DFT results

Compound  Space group  Theory  Result
Al20Cr2La  Fd-3m  r²SCAN  La 5d contribution to N(EF) in states per eV per La atom 0.49; La 4f contribution to N(EF) in states per eV per La atom 0.26; Cr 3d contribution to N(EF) in states per eV per Cr atom 0.96; Al 3p contribution to N(EF) in states per eV per Al atom 0.23
Rh5Sc6Si  Cmmm  r²SCAN  Sc 3d contribution to N(EF) in states per eV per Sc atom 0.24; Rh 4d contribution to N(EF) in states per eV per Rh atom 0.34; Si 3p contribution to N(EF) in states per eV per Si atom 0.36
VMo6  R-3m  r²SCAN  V 3d contribution to N(EF) in states per eV per V atom 0.62; Mo 4d contribution to N(EF) in states per eV per Mo atom 0.39
Sr2NiGe2  C2/m  r²SCAN  Sr 4d contribution to N(EF) in states per eV per Sr atom 0.44; Ni 3d contribution to N(EF) in states per eV per Ni atom 0.73; Ge 4s contribution to N(EF) in states per eV per Ge atom 0.028; Ge 4p contribution to N(EF) in states per eV per Ge atom 0.57
monostrontium ruthenate  C222_1  r²SCAN  Sr 4d contribution to N(EF) in states per eV per Sr atom 0.028; Ru 4d contribution to N(EF) in states per eV per Ru atom 1.07; O 2p contribution to N(EF) in states per eV per O atom 0.16
IrCu2Ga8  C2/m  r²SCAN  Ir 5d contribution to N(EF) in states per eV per Ir atom 0.28; Cu 3d contribution to N(EF) in states per eV per Cu atom 0.12; Ga 4s contribution to N(EF) in states per eV per Ga atom 0.066; Ga 4p contribution to N(EF) in states per eV per Ga atom 0.23
CMn2Si2Y  P4/mmm  r²SCAN  Y 4d contribution to N(EF) in states per eV per Y atom 0.32; Mn 3d contribution to N(EF) in states per eV per Mn atom 0.49; Si 3p contribution to N(EF) in states per eV per Si atom 0.15; C 2p contribution to N(EF) in states per eV per C atom 0.19
CrFeV2  P4/mmm  r²SCAN  V 3d contribution to N(EF) in states per eV per V atom 0.62; Cr 3d contribution to N(EF) in states per eV per Cr atom 0.24; Fe 3d contribution to N(EF) in states per eV per Fe atom 0.38